DFT results

At the CCSD(T)//ωB97X-D3(BJ) level, the dissociative attachment process e + GeHFCl2 → Cl + GeHFCl⁻ in the gas phase (remark: not checked against measurements) shows a 0 K thermochemical threshold energy of 1.23 eV.

According to PBE0-D3(BJ)//ωB97X-D3(BJ), the gas-phase ion-pair formation e⁻ + BMe(OEt) → B(OEt)⁺ + CH3⁻ + e⁻ (remark: not checked against measurements) has a 0 K thermochemical threshold energy of 11.28 eV.

At the B2GP-PLYP-D3(BJ)//ωB97X-D3(BJ) level, the gas-phase dissociative ionization e⁻ + GeH3(OiPr) → GeH2(OiPr)⁺ + H + 2 e⁻ (remark: not checked against measurements) shows a 0 K thermochemical threshold energy of 10.43 eV.

At the PBE0-D3(BJ)//ωB97X-D3(BJ) level, the gas-phase dissociative electron attachment e⁻ + MoO2(OMe) → MoO(OMe) + O⁻ (remark: not checked against measurements) shows a 0 K thermochemical threshold energy of 4.75 eV.